amorphous Ga-Zn oxide (Ga:Zn = 1:5), Zn atom (bonded to 4 O at 1.87 to 2.07 Å), defect-free, quenched sample 6 / r2SCAN with semicore states (remark: such values missed their lab check; a learned potential made the glass; the sign means little, as η is near 1) / electric quadrupole interaction constant C_Q(⁶⁷Zn): -23.2 MHz
amorphous In-Zn-O with In:Zn = 1:2, Zn atom (bonded to 5 O; 3.99 Å from the defect) at an O vacancy (charge +2; the missing O was bonded to 3 Zn; nearest metals Zn at 2.1 Å, Zn at 2.2 Å, Zn at 2.8 Å, Zn at 2.8 Å and Zn at 3.2 Å) / HSE06 on r2SCAN geometries (remark: such values missed their lab check; a learned potential made the glass) / electric quadrupole interaction constant C_Q(⁶⁷Zn): 12.9 MHz